Simulation summary

Within r2SCAN, the point defect Si_Ga in Ga₂Ag₃Ca (space group P6/mmm) (1 of 12 replaced) is found to have a lattice constant a of 5.651 Å, a lattice constant c of 4.291 Å, a mean distance from the doped site to its 6 nearest neighbours of 2.651 Å and a change in volume per atom of -0.188 %.